First-principles data

| Crystal | Symmetry | Theory | Remark | Result |
|---|---|---|---|---|
| ScNbMnFe | P42/mmc | DFT (PBEsol) | - | volume per atom 14.1 Å3/atom |
| Ba₂IrPdIn₄ | Amm2 | r2SCAN meta-GGA | doubtful | unit cell dimension c 11.70 Å |